Calculated properties

## Cs3KAg2Sb2 (space group Pm, #6)
r2SCAN+rVV10 results
distance to the next valence band: 0.25 eV

## FeCo4Ge (space group C2/m, #12)
DFT (r2SCAN) results
magnetic moment: 1.61 μB/atom

## RbH2I3O9 (space group P1)
DFT (r2SCAN) results
bulk modulus: 23 GPa

## Ca4MgPd5 (space group P4/mmm)
DFT (r2SCAN) results
volume: 20.3 Å³/atom

## Hf4Zn2In5 (space group P2/m, #10)
DFT (r2SCAN) results
mean interband ε2 from 800 to 2500 nm: 34

## Fe2CoPd5 (space group Pbam, #55)
DFT (r2SCAN) results
formation energy: -0.12 eV/atom

## Ti3ZnGa2 (space group P4/mmm, #123)
DFT (r2SCAN) results
mean interband ε2 from 800 to 2500 nm: 33

## CsAgPuSe3 (space group Cmcm, #63)
r2SCAN+rVV10 shifted to the HSE06 gap results
calculated onset above band gap: 0.33 eV
onset of direct absorption at 10 per μm: 1.53 eV
direct absorption at 589 nm: 22 per μm
efficiency of an ideal solar cell 0.5 μm thick by direct absorption: 22.1 %

## K2MnI2Cl2 (space group C2/m, #12)
r2SCAN+U+rVV10 results
volume: 32.7 Å³/atom

## K5AmO5 (space group C2/m, #12)
DFT (r2SCAN) results
electron mass (along b): 1.5 m_e

## CaCo4Sn12 (space group Im-3, #204)
DFT (r2SCAN) results
field gradient's asymmetry (Sn): 0.34

## Ca3BiI3 (space group Pm-3m, #221)
r2SCAN shifted to the HSE06 gap + SOC results
refractive index at long wavelengths: 2.39
electronic permittivity: 5.70
refractive index at 589 nm: 2.65
onset of direct absorption at 1 per μm: 1.52 eV
calculated onset above band gap: 0.02 eV
onset of direct absorption at 10 per μm: 2.36 eV

## La3Co2B2N3 (space group I4/mmm, #139)
DFT (r2SCAN) results
elastic constant (C11): 241 GPa
elastic constant (C12): 134 GPa
elastic constant (C13): 108 GPa
elastic constant (C33): 268 GPa
elastic constant (C44): 70.7 GPa
elastic constant (C66): 106 GPa

## La5Mg (space group P4/mmm, #123)
DFT (r2SCAN) results
formation energy: -0.05 eV/atom

## CsNa2Bi (space group P-3m1, #164)
r2SCAN+rVV10 shifted to the HSE06 gap results
refractive index at 589 nm (across c): 3.07
refractive index at 589 nm (along c): 3.55

## Y4Fe3IrSi4 (space group P-4m2, #115)
DFT (r2SCAN) results
formation energy: -0.67 eV/atom